First-principles data

## AlH(CH$_3$)$_2$* dissociation into AlH(CH$_3$)* and CH$_3$* on the Al/Ir-terminated IrAl(110) surface
harmonic transition-state theory on r²SCAN+rVV10//rev-vdW-DF2 results
remark: the same calculation in rev-vdW-DF2 missed its lab check on barriers; a bond is so stretched that an adsorbate may be little more than its pieces; it probably has a faster way to split
log10 of the forward rate coefficient in s⁻¹ at 200 °C: 8.9
log10 of the forward rate coefficient in s⁻¹ at 300 °C: 9.4
log10 of the forward rate coefficient in s⁻¹ at 400 °C: 9.7
log10 of the reverse rate constant in s⁻¹ at 300 °C, per site at unit coverages: 5.5

## dissociative ionization of gaseous Mo(O$_2$CH)$_3$ by electron impact to give Mo(O$_2$CH)$_2$, rearranged O$_2$CH⁺ and 2 outgoing electrons
r²SCAN-D4//ωB97X-D3(BJ) results
remark: not checked against measurements
E$_{th}$ (thermochemical, 0 K): 11.79 eV

## alpha-Al$_2$O$_3$, phosphorus-for-oxygen substitution, N↑ − N↓ equivalent to 0 μB at q = +5 and 1 μB at q = +4
HSE06 results
remark: it has rearranged away from the named sites; an unsure charge correction
configuration coordinate displacement ΔQ for the +5/+4 transition: 1.60 amu^½ Å
largest shift in atomic position between the relaxed +5 and +4 charge states: 0.17 Å

## Al$_3$Sc (Pm$\bar{3}$m, #221), gallium-for-aluminum substitution
PBEsol results
remark: not checked against measurements
defect formation energy relative to the lowest-energy Ga site at the Al-rich limit where a native defect becomes spontaneous: 0.00 eV
defect formation energy relative to the lowest-energy Ga site at the Sc-rich limit where a native defect becomes spontaneous: 0.00 eV
relative formation energy of Ga (most stable site = 0) at chemical potentials midway between the two limits: 0.00 eV

## F-terminated Si$_{0.5}$Ge$_{0.5}$(100)-(2×1) surface with one F per dimer atom, etch step (*Si)2(*SiF)GeF + HF(g) → (*Si)(*SiF)GeF2 + *SiH (HF breaking the Ge-Si back bond), initial Ge site coordination: 1 F at 1.74 Å + 3 Si at 2.40/2.41/2.46 Å, A$_{cell}$ = 1.22 nm²
r²SCAN+rVV10 results
remark: one random arrangement of the alloy
equilibrium length of the newly formed Ge-F bond in the optimized product structure: 1.73 Å
equilibrium length of the newly formed Si-H bond in the optimized product structure: 1.49 Å

## fragmentation of a free LiF molecule into Li⁺ + F⁻ by inelastic electron scattering
PBE0-D3(BJ)//ωB97X-D3(BJ) results
remark: not checked against measurements
E$_{th}$ (thermochemical, 0 K): 7.96 eV

## C11b WSi$_2$(110)/O/C11b WSi$_2$(110) junction with 15.5 O atoms/nm², bottom-to-top order, close-packed directions parallel
r2SCAN results
remark: an idealized interface; a lower structure may exist
average QTAIM (Bader) charge of the interlayer O atoms: -1.65 e
shortest O-Si contact: 1.62 Å
shortest O-W contact: 1.97 Å

## Ag–Cd pair (neutral atoms, isolated), lowest-energy electronic solution found, classical scattering integral over the repulsive part of the pair potential, energy as E$_{CM}$
scalar-relativistic LDA results
remark: not checked against measurements
cross section for momentum transfer at an energy of 100 eV: 5.32 Å²
cross section for momentum transfer at an energy of 300 eV: 3.42 Å²
cross section for momentum transfer at an energy of 1000 eV: 1.91 Å²
cross section for momentum transfer at an energy of 3000 eV: 1.05 Å²

## gas-phase reaction Al(CH3CH(CH2)CH3)2Br → Al(CH3CH(CH2)CH3)2 + Br
ωB97M(2)//PBE0-D3(BJ) results
remark: not checked against measurements
heat of reaction, ΔH, at 298 K: 449.8 kJ/mol

## Si (Fd-3m), recoiling Si atom, bonded to 4 Si, 144-atom cell at 0 K, kicked about 3° off [100], 52° from pointing at a bonded neighbour, on a line that passes 1.9 Å from the Si atom 1.4 Å ahead, one trajectory after a recoil of 15.7 eV
r²SCAN molecular dynamics results
recoil atom displacement after 3.26 fs: 0.34 Å
recoil atom displacement after 5.51 fs: 0.56 Å
recoil atom displacement after 7.86 fs: 0.78 Å
recoil atom displacement after 11.67 fs: 1.11 Å
recoil atom displacement after 17.34 fs: 1.56 Å
recoil atom displacement after 24.99 fs: 2.12 Å

## beta-Ga$_2$O$_3$ (C2/m, #12), nitrogen in an interstitial position, M$_{tot}$ = 2 μ_B at q = +1, M$_{tot}$ = 1 μ_B at q = 0, metastable state at q = +1
HSE06 results
(+1/0) donor level above the valence band: 2.13 eV
(+1/0) donor level below the conduction band: 2.08 eV

## rutile GeO$_2$ (P4$_2$/mnm, #136), tin-for-germanium substitution, neutral defects, 1 × 10²⁰ cm⁻³, directionally averaged
PBEsol (partly with r²SCAN force constants) + T-matrix and Boltzmann transport results
remark: the same calculation in r2SCAN missed its lab check
κ$_{lat}$ at 300 K with boundary scattering (L = 20 nm): 12.7 W m-1 K-1
κ$_{lat}$ at 300 K with boundary scattering (L = 100 nm): 21.9 W m-1 K-1
κ$_{lat}$ at 300 K with boundary scattering (L = 1000 nm): 32.3 W m-1 K-1

## free-standing (01-11) film of 6 cation layers cut from hexagonal (P-3m1) La2O3, orientation referred to a 3.9 Å × 3.9 Å × 6.1 Å cell, 2×1 periodic cell, after adsorption of 3 HCl per 55 Å² on each face
r²SCAN+rVV10 results
remark: the same calculation in HSE06 missed its lab check; sensitive to the arrangement of H; the k-mesh can miss a band edge
IP (bulk VBM, higher-vacuum-level side): 7.51 eV
IE from the bulk valence band edge (lower-E$_{vac}$ face): 7.47 eV

## amorphous SiO$_2$ with 4.1×10¹⁴ OH/cm², reaction O-H* + Ru(EtCp)2 → O-Ru(EtCp)* + EtCpH (Ru(EtCp)2 = bis(ethylcyclopentadienyl)ruthenium) at a full inhibitor layer of acetic acid (bound by AcOH + OH* → C2H3O2* + H2O; 3.4 per nm²), cell footprint 1.45 nm²
ωB97M-V//r²SCAN+rVV10 results
remark: not checked against measurements; one patch of a glass that a learned potential made; the slab has a lower form
apparent activation energy relative to the separated reactants: 2.42 eV
energy barrier with respect to the adsorbed state: 3.34 eV
ΔE, separated reactants → adsorbed products: 1.54 eV
ΔE, separated reactants → separated products: 1.95 eV

## gas-phase dissociative ionization e⁻ + AlCl3(PMe3) → AlCl2(PMe3) + Cl⁺ + 2 e⁻
r²SCAN-D4//ωB97X-D3(BJ) results
remark: not checked against measurements
E$_{th}$ (thermochemical, 0 K): 18.22 eV

## hafnon (HfSiO$_4$), silicon on the hafnium site, charge +2, spin 1, about C1 symmetry, nucleus: Si with 5 O at 1.70 to 1.91 Å and 1 Si at 2.52 Å, part of the defect, 2.68 Å from the atom with the most spin
HSE06 results
remark: a lower, rearranged state exists; the isotropic part lacks core polarization
²⁹Si isotropic hyperfine coupling constant: 0.65 MHz
²⁹Si anisotropic hyperfine parameter b (with A∥ = a + 2b): -0.26 MHz